formula & case & theory & remark & result \\
\hline
missing nitrogen atom with 2 added fluorine atoms near the GaN(0001)/Al$_2$O$_3$ interface & 1.5 Å into the GaN from interface 1, the Ga face, (0001), of GaN against Al2O3 & r2SCAN & one site in one model; the defect moves or rebonds away from this site; includes a wider rearrangement of the stack; a lower state of another sort isn't counted; not checked against measurements & binding energy (positive if bound) relative to 2 free F atoms (Fermi level at the VBM of GaN) 7.11 eV \\
near-interfacial V_O defect containing 2 added F atoms, a-HfO$_2$ on a-SiO$_2$ & 0.8 Å into the amorphous SiO2 from interface 1 & HSE06 & one site in one model; a nearby site is lower; a lower state of another sort isn't counted; not checked against measurements & binding energy (positive if bound) relative to 2 free F atoms (Fermi level at the VBM of amorphous HfO2) 4.90 eV \\
an S vacancy with added 2 F near the interface of amorphous Al2O3 on monolayer MoS2 & 1.5 Å into the monolayer MoS2 from interface 1 & HSE06+D3(BJ) & one site in one model; a broken-symmetry spin state; includes a wider rearrangement of the stack; its depth differs with its charge; not checked against measurements & binding energy (positive if bound) relative to 2 free F atoms (charge -1 before and after) 7.93 eV \\
regular Ge-Ge bond with added 2 F near the interface of GeO$_2$ on Ge(001) & 1.1 Å into the Ge from interface 1 & r2SCAN & one site in one model; not checked against measurements & binding energy (positive if bound) relative to 2 free F atoms (charge 0 before and after) 8.13 eV; binding energy (positive if bound) relative to 2 free F atoms (Fermi level at the VBM of Ge) 8.13 eV; binding energy (positive if bound) relative to 2 free F atoms (Fermi level at mid-gap of Ge) 8.13 eV; binding energy (positive if bound) relative to 2 free F atoms (Fermi level at the CBM of Ge) 8.13 eV \\